Calculated properties

## LiPSeS2 in C2/m
DFT (r2SCAN) results
splitting of the top two valence bands: 0.34 eV

## AgCa2SbO6 in P21/m
DFT (r2SCAN) results
splitting of the top two valence bands: 0.00 eV

## AgAlS2 (silver aluminium sulfide) in Pna21
DFT (r2SCAN) results
splitting of the top two valence bands: 0.00 eV

## MgSrBaAs2 in Cmc21
r2SCAN+rVV10 results
splitting of the top two valence bands: 0.05 eV

## Pt4CaP6 in C2/c
DFT (r2SCAN) results
splitting of the top two valence bands: 0.22 eV

## C30H20Cd3N14S12 in P-1
r2SCAN+rVV10 results
splitting of the top two valence bands: 0.05 eV

## NbBrCl3 in C2/m
r2SCAN+rVV10 results
splitting of the top two valence bands: 1.06 eV

## Ca2[B3O3(OH)6](OH)·3H2O in P-1
DFT (r2SCAN) results
splitting of the top two valence bands: 0.00 eV

## MgP2 in Cmce
DFT (r2SCAN) results
splitting of the top two valence bands: 0.06 eV

## B3 beryllium telluride
DFT (r2SCAN) results
splitting of the top two valence bands: 0.00 eV

## SnCs2Ge3O9 in P63/m
DFT (r2SCAN) results
splitting of the top two valence bands: 0.00 eV

## In3KO2F6 in P-3m1
DFT (r2SCAN) results
splitting of the top two valence bands: 0.32 eV

## C7H19IN2 in P21
r2SCAN+rVV10 results
splitting of the top two valence bands: 0.00 eV

## Sr2Sb2S5 in Ima2
r2SCAN+rVV10 results
splitting of the top two valence bands: 0.90 eV

## AlLaGe2O7 in P21/c
DFT (r2SCAN) results
splitting of the top two valence bands: 0.00 eV

## C12H11NO3 in P-1
r2SCAN+rVV10 results
splitting of the top two valence bands: 0.12 eV